[HISS + transition-state theory with r²SCAN prefactors] interstitial H in amorphous In2O3 (in cells of 150 atoms), N = 150 atoms, sample 1 (remark: a learned potential made the glass; the activation energy is too high, to judge by measurements on In-Ga-Zn oxides): activation energy of the defect's diffusivity (charge +1, 100 to 400 °C) = 1.27 eV, log10 of the diffusivity's Arrhenius prefactor in cm²/s (charge +1, 100 to 400 °C) = -1.0
[HSE06 (relaxed in HSE06) + transition-state theory with r²SCAN prefactors] interstitial hydrogen in amorphous indium silicon oxide (In:Si = 14:1), N = 152 atoms, sample 4 (remark: a learned potential made the glass; the activation energy is too high, to judge by measurements on In-Ga-Zn oxides): activation energy of the defect's diffusivity (charge +1, 100 to 400 °C) = 1.02 eV, log10 of the diffusivity's Arrhenius prefactor in cm²/s (charge +1, 100 to 400 °C) = -1.5
[HSE06 + transition-state theory with r²SCAN prefactors] interstitial H in amorphous In-Ge oxide (In:Ge = 5:1), mean over samples (remark: a learned potential made the glass; the activation energy is too high, to judge by measurements on In-Ga-Zn oxides): activation energy of the defect's diffusivity (charge +1, 100 to 400 °C) = 1.09 eV
[HSE06 + transition-state theory with r²SCAN prefactors] V_O in a-In-Ga-Zn-O (In:Ga:Zn = 3:1:1), N = 168 atoms, sample 7 (remark: a learned potential made the glass; not checked against measurements; the highest saddle's energy is only estimated; corrected for the glass's own relaxation): activation energy of the defect's diffusivity (charge +2, 100 to 400 °C) = 1.16 eV, log10 of the diffusivity's Arrhenius prefactor in cm²/s (charge +2, 100 to 400 °C) = -0.5
[HSE06 + transition-state theory with r²SCAN prefactors] V_O in a-In-Ga-Zn-O (In:Ga:Zn = 10:1:1), N = 177 atoms, sample 1 (remark: a learned potential made the glass; not checked against measurements; a lower path may be missing): activation energy of the defect's diffusivity (charge +2, 100 to 400 °C) = 1.78 eV, log10 of the diffusivity's Arrhenius prefactor in cm²/s (charge +2, 100 to 400 °C) = -0.1
[r²SCAN + transition-state theory] interstitial hydrogen in amorphous indium silicon oxide (In:Si = 5:1), N = 155 atoms, sample 3 (remark: a learned potential made the glass; the activation energy is too high, to judge by measurements on In-Ga-Zn oxides): activation energy of the defect's diffusivity (charge +1, 100 to 400 °C) = 1.43 eV, log10 of the diffusivity's Arrhenius prefactor in cm²/s (charge +1, 100 to 400 °C) = -1.1